Calculated properties

PBEsol predicts that a (010) slab of GeSi$_2$O$_6$ (C2/c, monoclinic) (11.1 Å film) has an electron affinity of 3.41 eV.
MVS predicts that a (100) slab of Cs$_2$MgCl$_4$ (I4/mmm, tetragonal) (12.6 Å film) has an electron affinity of 0.73 eV.
PBEsol gives a (11$\bar{2}$0) slab of Li$_4$SrAs$_2$ (R$\bar{3}$m, rhombohedral) (4.4 Å film) an electron affinity of 2.35 eV.
PBEsol gives the (001) surface of PBr5 (Pbcm) (8.4 Å film) an electron affinity of 4.37 eV.